r2SCAN gives a (10-17)-oriented surface of Sc4TiN4 [R-3m] a surface formation energy of 1.4 J m-2. PBEsol predicts that a (310)-oriented surface of A15 Nb3Si has a WF of 4.1 eV. r2SCAN predicts that Al4C2SeS [I-4] has an average volume per atom of 16 Å³ per atom. r2SCAN gives a (10-11)-oriented surface of PdPtBi2 [P-3m1] a surface formation energy of 0.6 J m-2. r2SCAN predicts that Pr3RuSi3 [C2/m] has an elongation of the Wulff shape of 1.3, a flatness of the equilibrium crystal habit of 1.26, a dominant facet family's share of the equilibrium crystal shape (ECS) area of 36.4 %, a Wulff-shape surface energy Σγ_hkl A_hkl/ΣA_hkl of 1.03 J m-2, an energy of formation for a particle 5 nanometres in size of -0.596 eV per atom and a degree of sphericity of the equilibrium crystal habit of 0.88. r2SCAN predicts that a (20-23)-oriented surface of Hf3SnN2 [P63/mmc] has a surface formation energy of 1.7 J m-2. r²SCAN+rVV10 gives pseudobrookite-type CoTi2O5 a largest local moment of 2.47 μ_B, a saturation magnetization of 0.00 T and a magnetic energy difference ΔE = E_other − E_FM (lowest-energy other order) of -24 meV per magnetic atom. r2SCAN predicts that CdNi2TeO6 [R3] has a heat of formation of -1.2 eV per atom. r²SCAN+rVV10 predicts that Sc3Sb2Te [Immm] has a density ρ of 5.57 g/cc, a formation energy with respect to competing phases of 14 meV/atom, a cohesive energy E_c of 4.68 eV per atom and a density of states at the Fermi energy of 0.37 per eV per atom. r²SCAN+rVV10, against HSE06's band edges predicts that the sodium interstitial in Pb2Ti3O8 [C2/m] has an E_C − E_D of 0.30 eV and a trap depth of the deepest defect level, relative to the nearest band edge of 0.30 eV. In experiments on ReP4 (orthorhombic, Pbca), the density is 6.6 g/cm³ (298 K, X-ray density). r2SCAN gives ReP4 [P-1] a density ρ of 6.42 g/cc, a formation energy with respect to competing phases of -64 meV/atom and a cohesive energy E_c of 4.61 eV per atom. the study of a defect in DD-RSH-CAM (with r²SCAN's lattice and size correction) predicts that the aluminum interstitial in orthorhombic AgInS2 has a distance of the deepest charge transition level from the closer band edge, calculated with DD-RSH-CAM of 0.59 eV. r²SCAN+rVV10 predicts that ε-In2S3 has a net magnetic moment μ of 0.0 μ_B/atom. r²SCAN+rVV10, for its lowest face gives La6Ir3Te [P21/m] a specific surface energy of 0.69 J m-2 and a work function Φ of 2.96 eV. r2SCAN gives a (10-10)-oriented surface of Ru4Ir3 [P63/m] a WF of 4.9 eV. HSE06, as a correction to r²SCAN+rVV10 gives the (0001) surface of Mo2Te3Se [P3m1] an ionisation potential at the HSE06 level of 4.53 eV and a HSE06 electron affinity of 3.77 eV.